DFT results

non-crystalline silicon boron phosphorus oxide (Si0.5B0.26P0.24O1.99)
functional: r2SCAN+rVV10
remark: a learned potential made the glass
density: 2.277 g/cm³
Young's modulus: 56.1 GPa
mean coordination of the cations: 3.82
mean bond length: 1.546 Å
formation energy: -2.67 eV/atom

non-crystalline S-Si-Ag (29 at.% Si and 8 at.% Ag, balance S)
functional: r2SCAN+rVV10
remark: a learned potential made the glass
density: 2.595 g/cm³
Young's modulus: 28.3 GPa
mean coordination: 2.90
mean bond length: 2.230 Å
formation energy: -0.526 eV/atom

a-Ca-Zr-Cu (20 at.% Zr and 12 at.% Cu, balance Ca)
functional: r²SCAN
remark: a learned potential made the glass
density: 2.522 g/cm³
mean coordination: 12.1
mean bond length: 3.628 Å
formation energy: 0.114 eV/atom

non-crystalline Se-Te-Ge (37 at.% Te and 13 at.% Ge, balance Se)
functional: r2SCAN+rVV10
remark: a learned potential made the glass
density: 4.882 g/cm³
Young's modulus: 16.0 GPa
mean coordination: 2.35
mean bond length: 2.533 Å
formation energy: -0.0151 eV/atom

non-crystalline S-Sb-Se (38 at.% Sb and 12 at.% Se, balance S)
functional: r2SCAN+rVV10
remark: a learned potential made the glass
density: 4.277 g/cm³
Young's modulus: 20.6 GPa
mean bond length: 2.518 Å
formation energy: -0.186 eV/atom

amorphous Si71B17Ba12 oxynitride with 50% N
functional: r2SCAN+rVV10
remark: a learned potential made the glass
density: 2.982 g/cm³
Young's modulus: 94.4 GPa
mean coordination of the cations: 4.22
mean bond length: 1.918 Å
formation energy: -1.93 eV/atom

non-crystalline GeTeSe2
functional: r2SCAN+rVV10
remark: a learned potential made the glass
density: 4.617 g/cm³
Young's modulus: 17.6 GPa
mean coordination: 2.53
mean bond length: 2.469 Å
formation energy: -0.106 eV/atom

amorphous Ge30Te50S20
functional: r2SCAN+rVV10
remark: a learned potential made the glass
density: 4.773 g/cm³
Young's modulus: 19.7 GPa
mean coordination: 2.62
mean bond length: 2.538 Å
formation energy: -0.0377 eV/atom

amorphous W61Ir34Pt5
functional: r²SCAN
remark: a learned potential made the glass
density: 19.68 g/cm³
mean coordination: 12.3
mean bond length: 2.812 Å
formation energy: 0.102 eV/atom

non-crystalline Te-S-Ge-Ga (25 at.% S, 20 at.% Ge and 12 at.% Ga, balance Te)
functional: r2SCAN+rVV10
remark: a learned potential made the glass
density: 4.709 g/cm³
Young's modulus: 25.3 GPa
mean coordination: 2.81
mean bond length: 2.515 Å
formation energy: -0.191 eV/atom

non-crystalline lanthanum barium hafnium oxide (La0.71Ba0.2Hf0.09O1.445)
functional: r2SCAN+rVV10
remark: a learned potential made the glass
density: 6.228 g/cm³
Young's modulus: 68.5 GPa
mean coordination of the cations: 6.20
mean bond length: 2.475 Å
formation energy: -3.53 eV/atom

a-Fe-Al-Co-B (20 at.% Al, 20 at.% Co and 15 at.% B, balance Fe)
functional: r²SCAN
remark: a learned potential made the glass
density: 6.542 g/cm³
mean coordination: 12.3
mean bond length: 2.517 Å
formation energy: -0.0608 eV/atom

non-crystalline Si19.9Al7.1Y6.8Zr3.8O51.2N11.2
functional: r2SCAN+rVV10
remark: a learned potential made the glass
density: 3.384 g/cm³
Young's modulus: 104 GPa
mean coordination of the cations: 4.71
mean bond length: 1.912 Å
formation energy: -2.85 eV/atom

non-crystalline S-As-Ga-Ge (22 at.% As, 15 at.% Ga and 9 at.% Ge, balance S)
functional: a learned potential
density: 3.297 g/cm³
number density: 39.09 atoms/nm³
mean coordination: 2.799

amorphous Ni50B25Ti25
functional: r²SCAN
remark: a learned potential made the glass
density: 6.825 g/cm³
mean coordination: 11.6
mean bond length: 2.458 Å
formation energy: -0.352 eV/atom

non-crystalline Si22.6Al10.9La8.4O26.8N31.4
functional: r2SCAN+rVV10
remark: a learned potential made the glass
density: 3.887 g/cm³
Young's modulus: 144 GPa
mean coordination of the cations: 4.70
mean bond length: 2.009 Å
formation energy: -2.15 eV/atom

a-Ni-W-La (19 at.% W and 15 at.% La, balance Ni)
functional: r²SCAN
remark: a learned potential made the glass
density: 10.45 g/cm³
mean bond length: 2.722 Å
formation energy: 0.0213 eV/atom

non-crystalline Te-Ge-S (28 at.% Ge and 20 at.% S, balance Te)
functional: r2SCAN+rVV10
remark: a learned potential made the glass
density: 4.821 g/cm³
Young's modulus: 22.1 GPa
mean coordination: 2.60
mean bond length: 2.541 Å
formation energy: -0.0384 eV/atom

non-crystalline Si32.5B1.7O62.5N3.3
functional: r2SCAN+rVV10
remark: a learned potential made the glass
density: 2.266 g/cm³
Young's modulus: 74.5 GPa
mean coordination of the cations: 3.94
mean bond length: 1.619 Å
formation energy: -2.82 eV/atom

non-crystalline Si33.6Mg1.8O56.3N8.4
functional: r2SCAN+rVV10
remark: a learned potential made the glass
density: 2.438 g/cm³
Young's modulus: 92.4 GPa
mean coordination of the cations: 4.02
mean bond length: 1.666 Å
formation energy: -2.66 eV/atom

amorphous Ta60Ti40 oxide
functional: r2SCAN+rVV10
remark: a learned potential made the glass
density: 6.531 g/cm³
Young's modulus: 110 GPa
mean coordination of the cations: 5.76
mean bond length: 1.963 Å
formation energy: -3.13 eV/atom

non-crystalline As5Sb2Te3
functional: r2SCAN+rVV10
remark: a learned potential made the glass
density: 5.567 g/cm³
Young's modulus: 27.2 GPa
mean coordination: 2.78
mean bond length: 2.674 Å
formation energy: 0.0903 eV/atom

non-crystalline Mo-B-W (40 at.% B and 19 at.% W, balance Mo)
functional: r²SCAN
remark: a learned potential made the glass
density: 10.83 g/cm³
mean coordination: 11.6
mean bond length: 2.564 Å
formation energy: -0.0381 eV/atom

non-crystalline Hf32.8Lu6.7O30.3N30.3
functional: r2SCAN+rVV10
remark: a learned potential made the glass
density: 10.16 g/cm³
Young's modulus: 164 GPa
mean coordination of the cations: 5.88
mean bond length: 2.162 Å
formation energy: -2.71 eV/atom